First-principles data

| crystal | system | method | remark | result |
|---|---|---|---|---|
| Fe at the Σ3 (111)[1-10] symmetric tilt grain boundary in bcc Mo | one solute atom per 0.69 nm² | r2SCAN meta-GGA | only its sign was checked against measurements | Δ(2γ_int) per solute atom in the Rice-Wang model, solute at its most stable site on either fracture surface (negative = embrittling) 0.21 eV; solute-induced change in work of separation, with the solute at its most stable site on either fracture surface 0.05 J m-2 |
| lead at the Σ5 (310)[001] symmetric tilt grain boundary in fcc copper | 0.81 nm² per solute atom | RPBE | only its sign in r2SCAN was checked against measurements | solute-induced change in the work of separation per solute atom in the Rice-Wang model, solute staying where cleavage leaves it (negative = embrittling) -0.81 eV |